[RPBE on r²SCAN geometries] Bi_i in amorphous W36Si14N50, relaxed from the largest voids, mean over sites (remark: the same calculation in r2SCAN missed its lab check; a learned potential made the glass; a lower path may be missing; the glass settled further at some sites; single hops understate the barrier to diffusion): migration barrier of the lowest-energy single hop, relative to its starting site = 2.06 eV
[r²SCAN+rVV10//rev-vdW-DF2] reaction Ti(N(CH3)2)2Cl2* → Ti(CH3NCH2)(N(CH3)2)Cl2* + H* on Si-terminated C54-TiSi2(111) precovered with 7.3 CH3 per nm², 1.36 nm² cell (remark: the same calculation in rev-vdW-DF2 missed its lab check on clean surfaces' barriers; the layer has a lower arrangement that the search missed; the surface itself rearranges; counts from the reactant's rearranged layer; may include a further rebuilding of the surface; it binds differently on the clean surface): transition-state energy relative to that on the clean surface, both referenced to the gas phase = 1.72 eV
[r²SCAN+rVV10] wurtzite AlN co-doped with In (16.7% of cation sites) and La (16.7% of cation sites), stress-free, one quasi-random Al32In8La8N48 cell: √(C_33^D/ρ) = 7.77 km/s
[r2SCAN meta-GGA] amorphous form of Ga2O3, Ga atom (bonded to 4 O; 3.32 Å from the defect) at an O vacancy holding one H (charge -1; as H on metal; the missing O was bonded to 3 Ga; nearest metals Ga at 1.5 Å, Ga at 1.7 Å, Ga at 2.0 Å, Ga at 3.1 Å and Ga at 3.3 Å) (remark: such values missed their lab check; a learned potential made the glass; metals trap two of the electrons): ⁷¹Ga quadrupole coupling constant (C_Q) = 15.0 MHz, EFG asymmetry parameter η = 0.26
[ωB97M-V/SMD//B3LYP-D4] neutral Ge–O bond hydrolysis in Ge(OGeH3)2(OH)–OGeH3 (GeO2 cluster model) in water, 3 further explicit waters, in pure water, associative path (remark: this method missed its lab check): complexation free energy at 25 °C (reactant complex minus separated reactants) = 10.0 kJ mol⁻¹, ΔG‡(TS1) relative to separated reactants (Ge–O formation + 2 H transfers, 25 °C) = 67.6 kJ mol⁻¹, ΔG for forming the first intermediate, an adduct, from the separate reactants at 25 °C = 35.2 kJ mol⁻¹, Gibbs free energy of the second intermediate (adduct) relative to the separated reactants at 25 °C = 33.9 kJ mol⁻¹, Gibbs energy at 25 °C of the second transition state, where the germanium–oxygen bond breaks, referenced to infinitely separated reactants = 34.3 kJ mol⁻¹, relative Gibbs energy of the post-reaction complex (25 °C, separated reactants as zero) = 21.2 kJ mol⁻¹
[ωB97M-V/SMD//B3LYP-D4] aqueous SiF3-N(CH3)2 + OH⁻ reaction (Si–N cleavage, SiCN cluster model), 3 further explicit waters, etchant at 1 mol/L, associative path (remark: this method missed its lab check): electronic energy of the third intermediate (an adduct) with respect to the isolated reactants = -150.7 kJ mol⁻¹, ΔE_el(separated reactants → product complex) = -194.7 kJ mol⁻¹
[LDA on r²SCAN+rVV10 geometries] short-circuited W(110)/HfO2(001)/W(110) capacitor with a polar Pca2_1 film, 8 cation planes thick, bcc W strained to fit the film, abrupt single-domain model, polarization counted from cubic fluorite, with 1/2 O added for each outermost cation at its top interface, at the bottom electrode (remark: the same calculation in r2SCAN+rVV10 missed its lab check; includes any change in the interface's bonding): electron barrier change ΔΦ_n upon polarization switching (away from the electrode minus toward it) = -0.45 eV
[HSE06 on r²SCAN geometries] non-crystalline In–Ga–Zn oxide with [In]:[Ga]:[Zn] = 1:2:1, O atom (bonded to 1 In, 1 Ga and 1 Zn at 1.81 to 2.13 Å), defect-free, quenched sample 6 (remark: such values missed their lab check; a learned potential made the glass): C_Q (e²qQ/h) of ¹⁷O = 3.96 MHz
[r²SCAN on HSE06 geometries] sinoite (disilicon dinitride oxide), B_Si–N_O center, charge +1, spin 1/2, about C1 symmetry, nucleus: N with 3 Si at 1.66 to 1.75 Å, 2.99 Å from the atom with the most spin (remark: in a test radical the isotropic part was over 25% off the all-electron value): isotropic ¹⁴N hfcc = 1.91 MHz, ¹⁴N dipolar HFCC A_dip (A∥ = A_iso + 2A_dip) = 1.07 MHz
[r2SCAN meta-GGA] non-crystalline In–Ga–Zn oxide with [In]:[Ga]:[Zn] = 2:3:1, In atom (bonded to 6 O; 2.86 Å from the defect) at an O vacancy (charge 0; the missing O was bonded to 1 In and 2 Ga; nearest metals In at 1.6 Å, Ga at 1.8 Å, Ga at 2.1 Å, In at 2.9 Å and In at 3.6 Å) (remark: not checked against measurements; a learned potential made the glass; with the core hole its sign may differ): In 1s binding energy shift in the initial-state approximation, relative to the In mean in the pristine film = 0.18 eV, initial-state indium 1s core-electron binding energy minus that of the same atom without the defect = 0.16 eV
[G0W0@ωB97X-D3(BJ)//ωB97X-D3(BJ)] gaseous GeH2I2, name: diiodogermane (remark: not checked against measurements): binding energy of the occupied level numbered 8 from the HOMO, degenerate sets counted once = 21.2 eV, binding energy of the occupied level numbered 9 from the HOMO, degenerate sets counted once = 22.2 eV
[GGA-PBEsol] amorphous InGaZnO4 with a surface OH density of 6.9 nm⁻², band of the rock of SiH3 bonded to O (mixed with the skeletal bend at SiH3 bonded to O; 2 modes per cell) at the reacting site after the step O-H* + SiH3(NiPr2) → O-SiH3* + HNiPr2, 1.2 nm² cell (remark: not checked against measurements; one small patch, and a learned potential made the glass; the product may have lower forms): infrared intensity per cell for polarization perpendicular to the surface = 27 km/mol
[r2SCAN meta-GGA] a regular Al-O bond near the interface of Al2SiO5 on GaN(0001), 1.4 Å into the amorphous Al2SiO5 from interface 1, the Ga face, (0001), of GaN against Al2SiO5, total charge 0, reaction: Al-O + H2 → Al-H + H-O (remark: one path at one site in one model; the bonds that change differ from those named; only H's modes are counted; not checked against measurements): vibrational zero-point term in the forward activation barrier for ¹H = -0.069 eV, ZPE correction to E_a,fwd with D in place of H = -0.049 eV, ZPE(transition state) − ZPE(final state) for hydrogen = -0.154 eV, zero-point correction to the reverse barrier with deuterium = -0.109 eV, zero-point energy of the products minus that of the reactants, with hydrogen = 0.086 eV, ZPE correction to the reaction energy (D) = 0.061 eV
[DFT-LDA] an SnS-type monolayer of SnSe, at -1% biaxial strain, in a form that is relaxed from a start with the two planes slid opposite ways, and the metals close together between the chalcogens, on the polar form's lattice (remark: not checked against measurements; it has no polar well): total energy with respect to the polar structure = 334.88 meV per 4-atom cell
[HSE06-D3(BJ)] α-cristobalite SiO2(101) with a single-silanol density of 4.9 nm⁻², band of the O-H stretch of weakly hydrogen-bonded OH bonded to Si (the lower in wavenumber of 2 such; one mode per cell) at the reacting site before the step O-SiMe3* + SiCl4 → O-SiCl3* + SiMe3Cl (earlier: SiMe3(NMe2) binds at O-H and loses NMe2 as HNMe2), 1.6 nm² cell (remark: not checked against measurements): infrared intensity per cell for polarization perpendicular to the surface = 21 km/mol
[rev-vdW-DF2] β-Si3N4(0001) covered with NH2 (6.0 nm⁻²) and NH (6.0 nm⁻²), band of the wag of NH2 bonded to Hf and Si (mixed with the skeletal bend at Si bonded to four N; the lower in wavenumber of 2 such; one mode per cell) at the reacting site before the step N-H* + N-Hf(NH2)3* → (N)2Hf(NH2)2* + NH3 (earlier: HfCl4 binds at N-H and loses Cl as HCl, then NH3 replaces the grafted group's Cl with NH2, releasing HCl (three times)), 1.5 nm² cell (remark: such values missed their lab check in r2SCAN+rVV10; less sure, as it couples to atoms that were held): harmonic frequency = 754 cm-1